DFT results

compound, case, theory, remark, result
B2 PdIn, "orientation-averaged, single crystal, diffuse surface scattering (p = 0)", r²SCAN + a Boltzmann size-effect model, not checked against measurements; its bulk resistivity comes from a calculation that missed its lab check, thin-film resistivity at 295 K and 5 nm thickness 19.0 micro-ohm cm; thin-film resistivity at 295 K and 10 nm thickness 14.7 micro-ohm cm; thin-film resistivity at 295 K and 20 nm thickness 12.4 micro-ohm cm; thin-film resistivity at 295 K and 50 nm thickness 11.0 micro-ohm cm
low quartz (SiO2), "N-for-O substitution (NO), charge-state-specific ground-state geometry", DD-r²SCAN, not checked against measurements, "ΔV_rel (q = +1, E_F = E_V) 3.3 Å3; defect relaxation volume in charge state +1 at E_F = E_CBM 24.0 Å3"
Ga-Zn-O in the amorphous phase (Ga:Zn at. ratio 2:1), "O atom (neighbours Ga at 1.90 Å (which has 4 O), Ga at 1.92 Å (4 O), Zn at 2.02 Å (4 O), Zn at 2.23 Å (5 O); 2.69 Å from the defect) at an O vacancy holding one H (charge +1; as H on metal; the missing O was bonded to 2 Ga and 1 Zn; nearest metals Ga at 1.8 Å, Zn at 2.2 Å, Ga at 2.8 Å, Ga at 3.1 Å and Ga at 3.3 Å)", HSE06 on r²SCAN geometries, such values missed their lab check; a learned potential made the glass, oxygen-17 quadrupolar coupling C_Q 2.53 MHz; quadrupole asymmetry parameter η 0.50
"F-covered Cu(110) at a coverage of 22.3 F atoms/nm², starting from the clean surface", "reaction 1/2 F2(g) → F(surface), in-plane supercell area: 0.72 nm2", rev-vdW-DF2//r²SCAN+rVV10, "r2SCAN+rVV10 missed its lab check; a rebuilt layer, which a real surface needn't reach", mean differential reaction energy over the range from zero to this coverage -2.56 eV; mean ΔE_rxn from 16.7 nm⁻² up to this coverage -2.31 eV